Calculated properties

Formula & Case & Theory & Remark & Arrhenius activation energy of the reaction from the adsorbed state at 250 °C [eV] & log10 of the attempt frequency for reaction from the adsorbed state in s⁻¹ at 250 °C & log10(k/s⁻¹) from the adsorbed state at 250 °C & Base-10 logarithm of the reverse rate coefficient in s⁻¹ at 250 °C & log10 of the reaction probability per impingement at T = 250 °C \\
\hline
methylated amorphous SiO2 (a model of SiOCH), with 2.8 Si-CH3 and 1.4 OH per nm² & reaction O-H* + Ru(dmpd)2 → O-Ru(dmpd)* + Hdmpd (Ru(dmpd)2 = bis(2,4-dimethylpentadienyl)ruthenium) at a full inhibitor layer of bis(dimethylamino)dimethylsilane (bound by SiMe2(NMe2)2 + H* → SiC4H12N* + C2H7N; 0.7 per nm²), 1.45 nm² cell, gas at 10 Pa & transition-state theory on r2SCAN+rVV10 & not checked against measurements; a higher saddle may lie on the way; from a constrained structure, not a true saddle; one patch of a glass that a learned potential made; the slab may have a lower form; the true top may be higher; with estimated vibrations & 2.84 & 14.4 & -13.0 & 10.2 & -26.0 \\